VRuCoSi3 (space group R3m) was studied in DFT (r2SCAN), where its D(E) averaged from about 0.2 eV below to about 0.2 eV above EF equals 0.594 states/eV per atom. Within r²SCAN+SOC, RbMoF₆ (space group R-3, #148) is found to have a largest on-site spin moment of 0.835 μB and a magnitude of the largest atomic orbital magnetic moment of 0.005 μB. Within DD-RSH-CAM, Na₂CdGeSe₄ (space group I-42m, #121) is found to have a computed band gap of 2.6 eV. Within DFT (PBEsol), ordered BaPdSi₀.₅Ge₂.₅ (space group Amm2, #38) is found to have an incompressibility of 82 GPa.